Simulation summary

DD-RSH-CAM run on orthorhombic ZnCdI₄ (zinc cadmium iodide) (No. 17) finished: computed minimum direct band gap = 4.540 eV
HSE06 run on GaSb (gallium antimonide), +1.5% shear deformation between [110] and [001] finished: computed minimum direct band gap = 0.709 eV; vs expt.: unstrained GaSb (ZnS type, F-43m): band gap = 0.7 eV (298 K)
SCAN+rVV10 run on hexagonal LiIO₃ (No. 173), +1.6% (0001) biaxial strain (remark: doubtful: the cell isn't fully relaxed) finished: computed minimum direct band gap = 4.095 eV
HSE06 run on triclinic GaAg₂BSSe₃ (No. 1) finished: computed minimum direct band gap = 2.195 eV
M06-SX run on tetragonal Sc₂InYN₄ (scandium indium yttrium nitride) (No. 99) finished: computed minimum direct band gap = 1.706 eV
HSE06 run on orthorhombic Sb₂O₅ (No. 43), -2% (001) biaxial strain finished: computed minimum direct band gap = 3.052 eV
HSE06 run on Cd3SnTe4 (I-42m) finished: computed minimum direct band gap = 2.010 eV
LDA run on monoclinic Ca₃WO₆ (calcium tungsten oxide) (No. 14), +1.2% (100) biaxial strain finished: computed minimum direct band gap = 3.374 eV
r2SCAN+D3(BJ) run on monoclinic MgCaPO₄F (No. 15) finished: computed minimum direct band gap = 6.581 eV
HSE06 run on tetragonal TlHCl (No. 139) finished: computed minimum direct band gap = 4.365 eV
HSE06 run on Mg2CdZn2Te5 (R3m) finished: computed minimum direct band gap = 2.090 eV
BEEF-vdW run on monoclinic In₂SnI₄ (indium tin iodide) (No. 12) finished: computed minimum direct band gap = 1.744 eV
LAK run on rhombohedral MgBeZn₂Te₄ (magnesium beryllium zinc telluride) (No. 160) finished: computed minimum direct band gap = 2.409 eV
optB88-vdW run on monoclinic B₂BrI₅ (No. 6), under 8 GPa finished: computed minimum direct band gap = 1.697 eV
HSE06 run on CuCd2AlS4 (I-4) finished: computed minimum direct band gap = 2.221 eV
PBEsol run on rhombohedral BiInO₃ (bismuth indium oxide) (No. 161) finished: computed minimum direct band gap = 3.193 eV
HSE06 run on rock-salt CdS (Fm-3m) finished: computed minimum direct band gap = 2.782 eV; vs expt.: CdS (P63mc): band gap = 2.45 eV (298 K)
HSE06 run on orthorhombic Mg₂PN₃ (No. 36), +2% (100) biaxial strain, out-of-plane dimension fixed finished: computed minimum direct band gap = 5.646 eV
HSE06 run on trigonal MgCd₃Te₄ (magnesium cadmium telluride) (No. 156), +2% [11̄00] uniaxial strain finished: computed minimum direct band gap = 1.758 eV, total energy per atom referenced to zero strain = 1.723 meV/atom, stress along the uniaxial loading direction (positive for tension) = 0.801 GPa
HSE06 run on rhombohedral InCdPS (No. 160), -1.2% [0001] uniaxial strain finished: computed minimum direct band gap = 1.619 eV
r2SCAN0 run on tetragonal PbTa₂O₆ (lead tantalum oxide) (No. 123), +1.5% [001] uniaxial strain finished: computed minimum direct band gap = 4.791 eV
QSGW run on NaCl-type SrO finished: computed minimum direct band gap = 6.636 eV; vs expt.: smallest direct gap = 5.79 eV (NaCl structure, 2 K, at X)
RS-DDH+SOC run on cubic MgZrF₆ (magnesium zirconium fluoride) (No. 225) finished: computed minimum direct band gap = 12.59 eV
mTASK run on orthorhombic Sr₄SSe₃ (No. 47) finished: computed minimum direct band gap = 4.264 eV
HSE06 run on In4AlN5 (R3m) finished: computed minimum direct band gap = 0.972 eV
HSE06 run on cubic TlAgCsFrCl₆ (No. 216) finished: computed minimum direct band gap = 0.776 eV
SCAN0 run on cubic RbBaAs (rubidium barium arsenide) (No. 216), with the lattice vectors of RbBaP finished: computed minimum direct band gap = 2.534 eV
HSE12s run on B2S3 (Cmc21) finished: computed minimum direct band gap = 3.145 eV
HSE06 run on rhombohedral TeO₃ (No. 167), +1.2% (0001) biaxial strain finished: computed minimum direct band gap = 2.864 eV
HSE12 run on tetragonal KNaZnTe₂ (potassium sodium zinc telluride) (No. 119) finished: computed minimum direct band gap = 2.139 eV
PBEsol run on hexagonal Mg₃CdO₄ (magnesium cadmium oxide) (No. 187) finished: computed minimum direct band gap = 1.609 eV
GLLB-SC run on orthorhombic CdCu₂SiS₄ (No. 31), -1.5% [010] uniaxial strain finished: computed minimum direct band gap = 2.604 eV; vs expt.: unstrained CdCu2SiS4 (orthorhombic, Pmn21): band gap = 2.45 eV